DFT results

Ba$_3$In$_2$O$_6$(001) on PbS(100) by r2SCAN+rVV10 => work per unit area to separate the interface into two free surfaces 1.01 J/m2, shortest distance across the interface 2.57 Å, interfacial dipole energy -1.72 eV
La9In3O2 (space group P-3m1) by DFT (r2SCAN) => work of adhesion at the interface with Mg(0001) calculated with the r2SCAN functional 1.25 J/m2
AcH$_2$(110) on ZnGeAs$_2$(101) by r2SCAN+rVV10 => shortest distance across the interface 1.79 Å, interfacial dipole energy -2.41 eV
Cu$_3$TaS$_4$(110) on CuGaSe$_2$(110) by r2SCAN+rVV10 => work per unit area to separate the interface into two free surfaces 0.696 J/m2, shortest distance across the interface 2.30 Å, interfacial dipole energy -0.293 eV
Pd$_2$Si(0001)/WS$_2$(0001) interface by r2SCAN+rVV10 with HSE06 band edges (remark: this method failed a lab check: a barrier's change between two metals on one substrate) => n-SBH 0.531 eV, p-SBH 0.973 eV
Fm-3m BaS(100) on P3221 SiO2(10-11), fit 2 by r2SCAN+rVV10 => shortest distance across the interface 2.10 Å
P31c Si3N4(10-10) on I41/a HfGeO4(103) by r2SCAN+rVV10 with HSE06 band edges => barrier height for holes going from the film to the substrate 1.54 eV, barrier height for electrons going from the substrate to the film 1.44 eV
Os(0001) on top of Ca-terminated CaTiO$_3$(010) by r2SCAN+rVV10 => interfacial separation 2.50 Å
Ag(111)/Sr$_2$GeSe$_4$(010) interface by r2SCAN+rVV10 with HSE06 band edges (remark: this method failed a lab check: a barrier's change between two metals on one substrate) => n-SBH 1.01 eV, p-SBH 1.62 eV
InSe(0001) [P-6m2] on CaZn$_2$P$_2$(0001) by r2SCAN+rVV10 => work per unit area to separate the interface into two free surfaces 0.450 J/m2, shortest distance across the interface 2.77 Å, interfacial dipole energy -0.503 eV
Rh on BeTe(001) by DFT (r2SCAN) => energy per unit interface area 0.349 J/m2
Sc$_5$C (space group R-3m) by DFT (r2SCAN) => cell volume per atom 21.7 Å3/atom
XeIF$_7$(110) on Lu$_2$O$_3$(100), coincidence cell 2 by r2SCAN+rVV10 => work per unit area to separate the interface into two free surfaces 1.32 J/m2, shortest distance across the interface 1.81 Å, interfacial dipole energy 3.54 eV
1L-Mo$_{0.5}$W$_{0.5}$S$_2$/1L-WTe$_2$ by r2SCAN+rVV10 with HSE06 band edges (remark: this method failed a lab check: barrier for holes) => barrier height for holes going from the bottom layer to the top layer 1.28 eV
V$_3$Sb(100) on V$_3$Sn(100) by r2SCAN+rVV10 => shortest distance across the interface 2.43 Å
film of Ni$_3$Ir on a-ZrO$_2$ by DFT (r2SCAN) (remark: a learned potential made the glass; this method failed a lab check: effective work function on HfO₂) => effective work function of the metal on the dielectric 4.46 eV
Mo(110) on top of BaWO$_4$(001) by r2SCAN+rVV10 with HSE06 band edges => n-SBH 1.70 eV
Rb$_3$AuO(110) on BiO$_2$(100) by r2SCAN+rVV10 => work per unit area to separate the interface into two free surfaces 1.39 J/m2, shortest distance across the interface 2.03 Å, interfacial dipole energy -2.62 eV
YSi(010)/Cu$_2$HgSiS$_4$(010) interface by r2SCAN+rVV10 with HSE06 band edges (remark: this method failed a lab check: a barrier's change between two metals on one substrate) => n-SBH 0.449 eV, p-SBH 1.19 eV
CH on WTe2 by r2SCAN+rVV10 => binding energy per unit area 14.8 meV/Å^2, interlayer spacing 3.03 Å, interface dipole potential step -0.0775 eV
AlTaO$_4$(010) on trigonal SiO$_2$(01-11) by r2SCAN+rVV10 => shortest distance across the interface 1.67 Å
Ag(111) on top of CaTiO$_3$(001) by r2SCAN+rVV10 with HSE06 band edges => n-SBH 0.408 eV
Pm-3m NdHg(100) on I4/mmm Bi2O2Te(112) by r2SCAN+rVV10 => shortest distance across the interface 2.60 Å, interfacial dipole energy 0.249 eV
Sc$_2$C(0001)/Y$_2$Si$_2$O$_7$(110) interface by r2SCAN+rVV10 with HSE06 band edges (remark: this method failed a lab check: a barrier's change between two metals on one substrate) => n-SBH 0.843 eV, p-SBH 5.77 eV
ZrC(100) on Nb$_5$Ge$_3$(110) by r2SCAN+rVV10 => work per unit area to separate the interface into two free surfaces 2.81 J/m2, shortest distance across the interface 2.14 Å, work function of the film minus that of the substrate 0.186 eV
Cd$_3$Na$_2$Cl$_8$ (space group R-3m) by DFT (r2SCAN) => theoretical E$_{gap}$ 4.30 eV
MgGeP$_2$(001)/Sb$_2$S$_3$(100) interface by r2SCAN+rVV10 with HSE06 band edges => barrier height for holes going from the film to the substrate 0.450 eV, barrier height for electrons going from the substrate to the film 0.751 eV
Pd$_2$Si(10-10)/V$_2$MoO$_8$(010) interface by r2SCAN+rVV10 with HSE06 band edges (remark: this method failed a lab check: a barrier's change between two metals on one substrate) => n-SBH -0.128 eV, p-SBH 2.08 eV
Na on AlP(110) by DFT (r2SCAN) => energy per unit interface area 0.0461 J/m2
alpha-yttrium fluorosulfide by r2SCAN+rVV10 => formation energy per atom -3.40 eV/atom
LaGa$_2$(0001) on GaSe(0001) [P6$_3$/mmc], coincidence cell 2 by r2SCAN+rVV10 => shortest distance across the interface 2.79 Å, interfacial dipole energy -1.01 eV
Bi$_2$S$_3$(100)/Si(100) interface, coincidence cell 3 by r2SCAN+rVV10 with HSE06 band edges => barrier height for holes going from the film to the substrate -0.934 eV, barrier height for electrons going from the substrate to the film -0.423 eV